Computed values

Cu$_{2}$CdSnSeSTe$_{2}$ [Cm, monoclinic] by LDA → volume 25.2 Å³/atom
ordered InP$_{0.2}$As$_{0.8}$ [I$\bar{4}$m2, tetragonal], under biaxial strain of +2.4% in the (001) plane by HSE06 → calculated band gap 0.23 eV
ordered Zn$_{0.25}$Cd$_{0.75}$Te [R3m, rhombohedral] by HSE06 → calculated smallest direct gap 1.532 eV
CuGa2AsS2 [I-4m2], +2% uniaxial strain along [100] by r2SCAN → volume 20.1 Å³/atom
NaAg$_{2}$TiF$_{7}$ [Cm, monoclinic] by r2SCAN (remark: doubtful: the cell and its end members may not have kept one structure) → energy of mixing from Ag3TiF7 and Na3TiF7 in the R3m structure 0.920 meV/atom
WTi5 [R32], on the lattice of WAl5 by r2SCAN → density of states within about 0.2 eV of the Fermi level 1.111 states/eV per atom
Sn2GeSi7 [R3m] by MACE-MPA-0 (machine-learned potential) (remark: without LO-TO splitting) → highest zone-center phonon 413 cm-1
MoAu [P2$_{1}$/m, monoclinic] by BEEF-vdW → volume 17.6 Å³/atom
Sc$_{6}$BCSn$_{2}$ [Fm$\bar{3}$m, cubic] by LDA → density of states within about 0.4 eV of the Fermi level 0.353 states/eV per atom, shear modulus (Hill average) 85.13 GPa, Young's modulus (Hill average) 201.4 GPa, highest zone-centre vibration of the computed cell 569.9 cm⁻¹, Poisson's ratio (Hill average) 0.183, longitudinal speed of sound in a polycrystal 6.719 km/s
Ni4SnSiO8 [F-43m], at 2 GPa by PBEsol → lowest optical phonon at the zone centre (negative if imaginary) 138.9 cm⁻¹
In$_{4}$AlSbP$_{4}$ [Imm2, orthorhombic] by HSE06 → calculated band gap 1.23 eV
CrCuTe$_{4}$ [P2/m, monoclinic] by MS0 → density of states within about 0.2 eV of the Fermi level 0.256 states/eV per atom, spin polarisation near the Fermi level -41.27 %, largest spin moment on one atom 2.983 μB
TaPd [P4/nmm, tetragonal], +1.6% strain along [100], no Poisson relaxation by EAM (force field) → lowest optical phonon at the zone centre (negative if imaginary) 110.2 cm⁻¹
Li$_{5}$Pt [P4/mmm, tetragonal] by r2SCAN → formation energy -0.23 eV/atom
BaMg$_{2}$Zn [R3m, rhombohedral] by LDA → density of states within about 0.2 eV of the Fermi level 0.864 states/eV per atom, mean Fermi velocity 3.743 10⁵ m/s
SnSbAs$_{2}$ [Cm, monoclinic] by PBEsol → calculated band gap 0.00 eV